SrBaRhO4 (space group I4mm), -2.4% biaxial strain in the (001) plane
functional: DFT (PBEsol)
remark: doubtful
DOS near E_F (about ±0.2 eV): 0.509 states/eV per atom
spin polarisation near the Fermi level: -19.78 %
max. atomic spin moment m_s: 0.406 μB

AuIrGe2 (space group Pmn2_1, #31)
functional: SCAN
DOS near E_F (about ±0.2 eV): 0.305 states/eV per atom

NbHf2TaSi4 (space group Pmmm, #47)
functional: r2SCAN meta-GGA
DOS near E_F (about ±0.2 eV): 0.410 states/eV per atom

RhRu2 (space group C2/c, #15), +2.4% uniaxial deformation along [001]
functional: DFT (PBEsol)
DOS near E_F (about ±0.2 eV): 0.879 states/eV per atom